YAlCO [P63mc], (11-20) surface, 8.6 Å film | PBEsol | surface energy γ 1.80 J m-2
Pd$_{5}$Au [No. 12], (100) facet, 11.3 Å thick film | HSE12 (remark: doubtful: it includes the strain energy of another functional's geometry) | surface energy γ 1.24 J m-2
Mn$_{2}$Fe$_{3}$Al$_{3}$ [No. 71], (010) facet, 5.9 Å thick film | MACE-MPA-0 (machine-learned potential) | surface energy γ 1.99 J m-2
CaScPt$_{2}$Al [No. 119], (100) facet, 12.5 Å thick film | r2SCAN+SOC | surface energy γ 1.22 J m-2
CaCl$_{2}$ [No. 136], (101) facet, 13.9 Å thick film | r2SCAN+D3(BJ) (remark: doubtful: the cells may differ in a second way, such as a distortion that only some of them made, so their differences needn't come from the stated change) | surface energy γ 0.42 J m-2
LaIr$_{2}$PdAl$_{4}$ [No. 166], (10-10) facet, 4.9 Å thick film | r2SCAN+SOC (remark: doubtful: it includes the strain energy of another functional's geometry) | surface energy γ 1.47 J m-2
Ni3In [P63/mmc], (0001) surface, 4.2 Å film | r2SCAN+SOC | surface energy γ 1.49 J m-2
Na$_{2}$CdTiO$_{4}$ [No. 82], (100) facet, 12.7 Å thick film | HSE06 | surface energy γ 0.90 J m-2
HPN2 [P212121], (100) surface, 7.0 Å film | PBEsol | surface energy γ 1.99 J m-2
Ca$_{4}$PdAu$_{2}$Ag [No. 166], (11-20) facet, 7.6 Å thick film | PBEsol | surface energy γ 0.71 J m-2
LiScF4 [I41/a], (001) surface, 12.5 Å film | LDA (remark: doubtful: it includes the strain energy of another functional's geometry) | surface energy γ 0.80 J m-2
Mo3GeSi5 [Imm2], (010) surface, 9.6 Å film | MACE-MPA-0 (machine-learned potential) | surface energy γ 2.68 J m-2
hcp Ag [No. 194], (10-11) facet, 8.8 Å thick film | PET-OMAD-S (machine-learned potential) | surface energy γ 1.08 J m-2 [experiment: Ag (Fm-3m): mean surface energy 1.14 J/m² (crystal-vapour)]
CrB-type ScGa, (100) facet, 11.9 Å thick film | PBEsol | surface energy γ 1.64 J m-2
Mg$_{2}$Pd$_{4}$In$_{3}$ [No. 164], (11-20) facet, 4.5 Å thick film | PBEsol | surface energy γ 1.00 J m-2
ordered In$_{0.5}$Ga$_{0.5}$O [No. 166], (11-20) facet, 7.5 Å thick film | PBEsol | surface energy γ 1.28 J m-2
TlSe-type In$_{0.5}$Ga$_{0.5}$Se, (100) facet, 12.1 Å thick film | r2SCAN+D3(BJ)-ATM | surface energy γ 0.27 J m-2
KAg$_{2}$VO$_{4}$ [No. 121], (100) facet, 14.5 Å thick film | r2SCAN+D3(BJ)-ATM | surface energy γ 0.54 J m-2
ordered AgTe$_{0.5}$S$_{0.5}$ [No. 36], (100) facet, 4.4 Å thick film | HSE06 (remark: doubtful: it includes the strain energy of another functional's geometry) | surface energy γ 0.18 J m-2
CaPd$_{2}$Sn [No. 59], (010) facet, 10.2 Å thick film | HSE06 (remark: doubtful: it includes the strain energy of another functional's geometry) | surface energy γ 1.04 J m-2
cubic Mn$_{2}$FeGa, (110) facet, 4.0 Å thick film | HSE06 (remark: doubtful: it includes the strain energy of another functional's geometry) | surface energy γ 0.67 J m-2
Co2Ni7 [P-31m], (11-20) surface, 4.2 Å film | r2SCAN | surface energy γ 2.51 J m-2
InGa2Sb3 [Cmc21], (110) surface, 13.0 Å film | PBEsol | surface energy γ 0.43 J m-2
LuCuAl [No. 189], (10-10) facet, 18.1 Å thick film | HSE06 (remark: doubtful: it includes the strain energy of another functional's geometry) | surface energy γ 1.64 J m-2
SrRhNiGa$_{2}$ [No. 119], (100) facet, 4.1 Å thick film | PET-OMat-S (machine-learned potential) | surface energy γ 0.98 J m-2
PbCdOCl2 [P21/c], (010) surface, 6.0 Å film | r2SCAN | surface energy γ 0.21 J m-2
LaPd$_{4}$In$_{2}$ [No. 139], (101) facet, 8.7 Å thick film | HSE06 (remark: doubtful: it includes the strain energy of another functional's geometry) | surface energy γ 1.04 J m-2
ordered Zr$_{0.8}$Ti$_{0.2}$Zn [No. 123], (101) facet, 12.7 Å thick film | r2SCAN | surface energy γ 2.05 J m-2
ordered Mg$_{0.5}$Cd$_{0.5}$S [No. 160], (11-20) facet, 8.1 Å thick film | r2SCAN | surface energy γ 0.55 J m-2
Co$_{3}$Al$_{2}$B$_{2}$ [No. 65], (100) facet, 4.4 Å thick film | BEEF-vdW (remark: doubtful: it includes the strain energy of another functional's geometry) | surface energy γ 2.84 J m-2
Y$_{2}$ScGaN$_{4}$ [No. 12], (010) facet, 8.1 Å thick film | MACE-MPA-0+D3(BJ) (machine-learned potential) | surface energy γ 2.43 J m-2
BaCu$_{2}$Se$_{2}$ [No. 164], (11-20) facet, 10.4 Å thick film | PET-MAD-S 1.6 (machine-learned potential) | surface energy γ 0.36 J m-2